amorphous oxide with a metal composition of In:Ga:Zn = 1:4:1, H atom (of a hydroxyl; nearest O at 0.974 and 2.60 Å; its O has Ga at 2.08 Å (which has 5 O), Ga at 2.12 Å (5 O), In at 2.28 Å (3 O)) at interstitial H (charge -1; as a hydroxyl; nearest metals Ga at 2.4 Å, Ga at 2.5 Å, In at 2.5 Å, Ga at 3.3 Å and Ga at 3.5 Å) by LAK on r2SCAN geometries (remark: such values missed their lab check, which had only other elements; a learned potential made the glass; the structure isn't a minimum in HSE06; metals trap two of the electrons, and in HSE06 such forms are almost never as stable as charge +1; includes a lasting rearrangement of the glass) → C_Q(²H) 0.280 MHz, asymmetry parameter of the nuclear quadrupole interaction 0.04
amorphous oxide with a metal composition of In:Ga:Zn = 1:1:2, H atom (of a hydroxyl; nearest O at 1.001 and 1.67 Å; its O has Zn at 1.90 Å (which has 4 O), Zn at 2.03 Å (4 O), Zn at 2.19 Å (4 O)) at interstitial H (charge -1; as a hydroxyl; nearest metals Zn at 2.4 Å, Zn at 2.5 Å, Zn at 2.6 Å, Zn at 2.7 Å and In at 2.8 Å) by HSE06 on r2SCAN geometries (remark: such values missed their lab check, which had only other elements; a learned potential made the glass; it may ionize in a larger cell; metals trap two of the electrons, and in HSE06 such forms are almost never as stable as charge +1) → C_Q(²H) 0.190 MHz, asymmetry parameter of the nuclear quadrupole interaction 0.08
a-InZnO (In:Zn = 1:2), H atom (neighbours Zn at 1.67 Å (which has 3 O), Zn at 1.83 Å (3 O); nearest O at 2.87 and 3.06 Å) at an O vacancy holding one H (charge +1; as H on metal; the missing O was bonded to 4 Zn; nearest metals Zn at 1.9 Å, Zn at 1.9 Å, Zn at 2.4 Å, Zn at 3.1 Å and Zn at 3.2 Å) by HSE06 on r2SCAN geometries (remark: such values missed their lab check, which had only other elements; a learned potential made the glass) → C_Q(²H) 0.057 MHz, asymmetry parameter of the nuclear quadrupole interaction 0.36
a-InZnO (In:Zn = 1:5), H atom (of a hydroxyl; nearest O at 1.006 and 1.57 Å; its O has Zn at 1.97 Å (which has 4 O), Zn at 2.01 Å (4 O), Zn at 2.06 Å (4 O)) at interstitial H (charge +1; as a hydroxyl; nearest metals Zn at 2.2 Å, Zn at 2.3 Å, Zn at 2.4 Å, Zn at 2.5 Å and Zn at 2.6 Å) by LAK on r2SCAN geometries (remark: such values missed their lab check, which had only other elements; a learned potential made the glass) → C_Q(²H) 0.169 MHz, asymmetry parameter of the nuclear quadrupole interaction 0.08
a-GaZnO (Ga:Zn = 5:1), H atom (neighbours Ga at 1.60 Å (which has 3 O), Ga at 1.77 Å (4 O); nearest O at 2.39 and 2.66 Å) at an O vacancy holding one H (charge +1; as H on metal; the missing O was bonded to 3 Ga; nearest metals Ga at 1.9 Å, Ga at 2.0 Å, Ga at 2.3 Å, Ga at 3.4 Å and Ga at 3.4 Å) by LAK on r2SCAN geometries (remark: such values missed their lab check, which had only other elements; a learned potential made the glass) → C_Q(²H) 0.109 MHz, asymmetry parameter of the nuclear quadrupole interaction 0.08
amorphous In-Ga-Zn oxide (In:Ga:Zn = 5:1:6), H atom (neighbours Zn at 1.63 Å (which has 3 O), Zn at 1.86 Å (5 O), In at 2.01 Å (5 O), Zn at 2.16 Å (4 O); nearest O at 2.38 and 2.41 Å) at interstitial H (charge -1; as H on metal; nearest metals Zn at 1.6 Å, Zn at 1.9 Å, In at 2.0 Å, Zn at 2.2 Å and In at 3.4 Å) by LAK on r2SCAN geometries (remark: such values missed their lab check, which had only other elements; a learned potential made the glass; usually not the lowest form at this charge) → C_Q(²H) 0.039 MHz, asymmetry parameter of the nuclear quadrupole interaction 0.56
amorphous oxide with a metal composition of In:Ga:Zn = 1:1:4, H atom (neighbours Zn at 1.67 Å (which has 4 O), Zn at 1.79 Å (4 O), Zn at 2.04 Å (4 O); nearest O at 2.36 and 2.39 Å) at an O vacancy with one H 4.2 Å away (charge -1; as H on metal; the missing O was bonded to 1 In and 3 Zn; the metals nearest to the vacant site are Ga at 1.5 Å, In at 1.8 Å, Zn at 2.5 Å, Zn at 2.6 Å and Zn at 3.3 Å) by HSE06 on r2SCAN geometries (remark: such values missed their lab check, which had only other elements; a learned potential made the glass; metals trap two of the electrons, and in HSE06 such forms are almost never as stable as charge +1) → C_Q(²H) 0.054 MHz, asymmetry parameter of the nuclear quadrupole interaction 0.38
a-GaZnO (Ga:Zn = 1:2), H atom (neighbours Ga at 1.57 Å (which has 3 O); nearest O at 2.80 and 2.81 Å) at interstitial H (charge -1; as H on metal; nearest metals Ga at 1.6 Å, Zn at 2.9 Å, Zn at 3.1 Å, Ga at 3.2 Å and Zn at 3.4 Å) by HSE06 on r2SCAN geometries (remark: such values missed their lab check, which had only other elements; a learned potential made the glass; usually not the lowest form at this charge) → C_Q(²H) 0.073 MHz, asymmetry parameter of the nuclear quadrupole interaction 0.03